First-principles data

(11$\bar{2}$0) TaLa$_2$LiO$_6$ surface in #148, 11.3 Å thick film; HSE06 (remark: doubtful: the cells may differ in a second way, such as a distortion that only some of them made, so their differences needn't come from the stated change); electron affinity χ 2.14 eV
YCoSi in P4/nmm; LDA; density of states within about 0.4 eV of the Fermi energy 0.889 states/eV per atom
Bi$_2$PbS$_4$ in #166, atomically thin sheet, 1-layer; HSE06; electron affinity χ 5.13 eV
Cs2GeSb2 in C2/c, Pb substituting for Ge, 1 in 6; PET-OMat-S (machine-learned potential); substitutional energy 0.25 eV
In$_3$PtY$_4$, slab model of the (110) surface, ~10 Å thick, indexed on the ordered crystal's axes, outermost Y replaced by Sc; HSE06; work function Φ 3.81 eV
(010) Ga$_2$In$_3$P$_4$Sb surface in #8, 6.2 Å thick film; HSE06; electron affinity χ 4.46 eV
Bi$_2$Sc$_2$Sb$_2$Te$_9$ in #8, atomically thin sheet, 2 layers thick; rVV10; ionisation energy 5.15 eV
Al$_3$In$_2$P$_5$ in #5, Cd substitutional on In, 1/6 substitution; PBEsol; substitutional energy 1.20 eV
Mo$_2$WV$_2$ in #166; r2SCAN+SOC; theoretical bandgap energy 0.00 eV
Pu4SeS3 in Pm-3m, neutral Pu vacancy (next to 6 S), 32-atom cell; HSEsol; total spin magnetic moment of the cell 79.93 Bohr magnetons; max. atomic spin moment m$_s$ 4.874 Bohr magnetons
Rh$_6$VZr in #123, W substitutional on vanadium, 1/4 substitution; HISS; density of states within about 0.4 eV of the Fermi energy 0.398 states/eV per atom
TaNiCu in P-6m2, (11-20) surface, 4.1 Å film; PBEsol; theoretical bandgap energy 0.00 eV
GeO$_2$ in #82, Al substitutional on Ge, 1/12 substitution; rMS-RPBEl; total spin magnetic moment of the cell 1 Bohr magnetons; max. atomic spin moment m$_s$ 0.395 Bohr magnetons
(110) Ni$_3$Fe$_2$Mn surface in #38, 6.1 Å thick film; PBEsol; net magnetization 1.76 Bohr magnetons per atom
NiSr$_2$Ge in #160, Si substitutional on Ge, 1/7 substitution; PBEsol; substitutional energy 0.10 eV
La$_4$SSe$_5$ in #71; HSE06 (remark: doubtful: it includes the strain energy of another functional's geometry); ΔE$_f$ -2.24 eV/atom
InPd$_3$ in #59; PBEsol; lowest optical phonon frequency at Γ (imaginary shown as negative) 69.94 cm⁻¹
Rb2PbO3 in Pnma, (110) surface, 7.9 Å film; r2SCAN; electron affinity χ 2.39 eV
PrPdGa in Pnma, (010) surface, 4.5 Å film; PBEsol; net magnetization 0.80 Bohr magnetons per atom
ZrHf$_2$N$_2$ in #160; PBEsol; density of states within about 0.4 eV of the Fermi energy 0.455 states/eV per atom
(110) CuSrGe surface in #109, 6.1 Å thick film; r2SCAN; ⟨d$_{NN}$⟩ 2.601 angstrom; height difference between the highest and lowest nuclei in the film 4.598 angstrom; min. internuclear distance 2.310 angstrom
GaAlNi$_{10}$As$_2$ in #139; LDA; density of states within about 0.4 eV of the Fermi energy 0.411 states/eV per atom
(11$\bar{2}$0) FeBaTeO$_6$ surface in #149, 10.2 Å thick film; PBEsol; surface energy per unit area 1.06 J/m²
Sn$_2$InAg in #123; PBEsol; density of states within about 0.4 eV of the Fermi energy 0.393 states/eV per atom
Al$_3$Ir$_2$La in #191, neutral native Al interstitial, 36-atom cell, chemical potentials of the pure elements; PBEsol; defect formation energy 2.37 eV
Zr$_2$HfN in #71; PBEsol; density of states within about 0.4 eV of the Fermi energy 0.595 states/eV per atom
Pt$_3$Zr$_2$Se$_{10}$ in #164, neutral vacancy on the Zr sublattice, 45-site supercell; rVV10; density of states within about 0.4 eV of the Fermi energy 0.356 states/eV per atom
Ni$_2$Cu$_4$Pd in #2; HSE06 (remark: doubtful: it includes the strain energy of another functional's geometry); ΔE$_f$ 0.04 eV/atom
Al$_5$RuTaTi in #123, neutral H interstitial, 32-site supercell; r2SCAN; density of states within about 0.4 eV of the Fermi energy 0.571 states/eV per atom
AuBi2Sb in R-3m, neutral Bi vacancy, 28-atom cell; r2SCAN; mean radial displacement of the defect's first coordination shell (positive outward) -0.863 angstrom; largest displacement of a host atom 1.118 angstrom
MoV$_2$TiO$_{10}$ in #75, neutral vacancy on the O sublattice (next to 1 Mo and 1 V), 28-atom cell, chemical potentials of the pure elements; PBEsol (remark: doubtful); defect formation energy 4.23 eV
Ta2W in P-3m1; LDA; theoretical bandgap energy 0.00 eV